Computed values

Formula; System; Method; Remark; Result
indium gallium oxide (amorphous, 1 In per 2 Ga); Ga atom (bonded to 5 O at 1.87 to 2.13 Å), defect-free, melt-quenched sample 3; LAK on r²SCAN geometries; "such values missed their lab check; a learned potential made the glass"; ⁷¹Ga quadrupole coupling C_Q (eQV_zz/h) -17.8 MHz
a-In–Ga–Zn–O with cation ratio In:Ga:Zn = 2:1:2; "Ga atom (neighbours O at 1.81, 1.83 and 1.91 Å; H at 1.52 Å; nearest metal In at 3.01 Å; 1.52 Å from the defect) at an O vacancy with one H 3.5 Å away (charge -1; as H on metal; the missing O was bonded to 1 In, 1 Ga and 1 Zn; the metals nearest to the vacant site are Zn at 1.7 Å, In at 1.9 Å, In at 2.4 Å, Zn at 3.3 Å and In at 3.4 Å)"; LAK on r²SCAN geometries; "such values missed their lab check; a learned potential made the glass; it may ionize in a larger cell; metals trap two of the electrons, and in HSE06 such forms are almost never as stable as charge +1; the sign means little, as η is near 1"; "⁷¹Ga quadrupole coupling C_Q (eQV_zz/h) 24.9 MHz; η_Q 0.97"
Ga2O3 in the amorphous state; "Ga atom (neighbours O at 1.83, 1.92 and 1.96 Å; H at 1.51 Å; nearest metal Ga at 2.85 Å; 1.51 Å from the defect) at interstitial H (charge -1; as H on metal; nearest metals Ga at 1.5 Å, Ga at 2.4 Å, Ga at 3.1 Å, Ga at 3.2 Å and Ga at 3.3 Å)"; LAK on r²SCAN geometries; "such values missed their lab check; a learned potential made the glass; usually not the lowest form at this charge; the sign means little, as η is near 1"; "⁷¹Ga quadrupole coupling C_Q (eQV_zz/h) -38.5 MHz; η_Q 0.98"
low-density a-InGaZnO4 (ρ = 5.24 g/cm³); "Ga atom (bonded to 5 O; 3.65 Å from the defect) at an O vacancy with one H 2.5 Å away (charge -1; as H on metal; the missing O was bonded to 2 In and 2 Zn; the metals nearest to the vacant site are In at 1.7 Å, Zn at 1.8 Å, In at 2.1 Å, Zn at 2.3 Å and Ga at 3.4 Å)"; HSE06 on r²SCAN geometries; "such values missed their lab check; a learned potential made the glass; it may ionize in a larger cell; metals trap two of the electrons, and in HSE06 such forms are almost never as stable as charge +1"; ⁷¹Ga quadrupole coupling C_Q (eQV_zz/h) 21.0 MHz
amorphous In-Ga oxide (In:Ga = 1:5); "Ga atom (bonded to 4 O; 3.84 Å from the defect) at an O vacancy (charge +2; the missing O was bonded to 1 In and 2 Ga; nearest metals Ga at 2.1 Å, Ga at 2.4 Å, In at 2.5 Å, Ga at 3.6 Å and Ga at 3.6 Å)"; HSE06 on r²SCAN geometries; "such values missed their lab check; a learned potential made the glass; includes a lasting rearrangement of the glass; the sign means little, as η is near 1"; ⁷¹Ga quadrupole coupling C_Q (eQV_zz/h) -16.0 MHz
indium gallium oxide (amorphous, 1 In per 1 Ga); "Ga atom (bonded to 4 O; 3.70 Å from the defect) at interstitial H (charge +1; as a hydroxyl; nearest metals In at 2.7 Å, In at 2.7 Å, In at 2.8 Å, Ga at 3.0 Å and Ga at 3.4 Å)"; HSE06 on r²SCAN geometries; "such values missed their lab check; a learned potential made the glass"; ⁷¹Ga quadrupole coupling C_Q (eQV_zz/h) -18.3 MHz
gallium zinc oxide (amorphous, 2 Ga per 1 Zn); "Ga atom (neighbours O at 1.87, 1.91, 1.98 and 2.00 Å; H at 1.68 Å; nearest metal Ga at 2.88 Å; 1.68 Å from the defect) at an O vacancy holding one H (charge +1; as H on metal; the missing O was bonded to 2 Ga and 1 Zn; nearest metals Ga at 1.7 Å, Zn at 1.8 Å, Ga at 3.0 Å, Zn at 3.3 Å and Ga at 3.5 Å)"; LAK on r²SCAN geometries; "such values missed their lab check; a learned potential made the glass"; "⁷¹Ga quadrupole coupling C_Q (eQV_zz/h) -8.6 MHz; η_Q 0.68"
gallium zinc oxide (amorphous, 5 Ga per 1 Zn); "Ga atom (bonded to 4 O; 2.90 Å from the defect) at an O vacancy holding two H (charge 0; as two H on metals; the missing O was bonded to 2 Ga and 1 Zn; nearest metals Ga at 1.7 Å, Ga at 1.9 Å, Zn at 2.0 Å, Ga at 3.0 Å and Ga at 3.2 Å)"; HSE06 on r²SCAN geometries; "such values missed their lab check; a learned potential made the glass"; ⁷¹Ga quadrupole coupling C_Q (eQV_zz/h) -22.6 MHz
a-In–Ga–Zn–O with cation ratio In:Ga:Zn = 2:3:1; Ga atom (bonded to 4 O at 1.85 to 1.87 Å), defect-free, melt-quenched sample 4; r²SCAN with semicore states; "such values missed their lab check; a learned potential made the glass; the sign means little, as η is near 1"; ⁷¹Ga quadrupole coupling C_Q (eQV_zz/h) 13.1 MHz
a-In–Ga–Zn–O with cation ratio In:Ga:Zn = 1:4:1; "Ga atom (bonded to 5 O; 3.82 Å from the defect) at an O vacancy holding one H (charge +1; as H on metal; the missing O was bonded to 1 In and 3 Ga; nearest metals Ga at 1.9 Å, Ga at 2.1 Å, Ga at 2.5 Å, In at 2.5 Å and Ga at 3.2 Å)"; LAK on r²SCAN geometries; "such values missed their lab check; a learned potential made the glass"; ⁷¹Ga quadrupole coupling C_Q (eQV_zz/h) 28.4 MHz
amorphous Ga-Zn oxide (Ga:Zn = 1:1); "Ga atom (bonded to 4 O; 3.30 Å from the defect) at an O vacancy holding two H (charge 0; as two H on metals; the missing O was bonded to 2 Ga and 1 Zn; nearest metals Ga at 1.8 Å, Ga at 2.1 Å, Zn at 2.1 Å, Ga at 3.5 Å and Zn at 3.7 Å)"; HSE06 on r²SCAN geometries; "such values missed their lab check; a learned potential made the glass"; ⁷¹Ga quadrupole coupling C_Q (eQV_zz/h) 24.1 MHz
a-In–Ga–Zn–O with cation ratio In:Ga:Zn = 1:3:6; "Ga atom (bonded to 4 O; 3.67 Å from the defect) at an O vacancy (charge +2; the missing O was bonded to 1 Ga and 3 Zn; nearest metals Zn at 2.2 Å, Ga at 2.3 Å, Zn at 2.5 Å, Zn at 2.6 Å and Ga at 3.1 Å)"; LAK on r²SCAN geometries; "such values missed their lab check; a learned potential made the glass; includes a lasting rearrangement of the glass"; ⁷¹Ga quadrupole coupling C_Q (eQV_zz/h) 12.4 MHz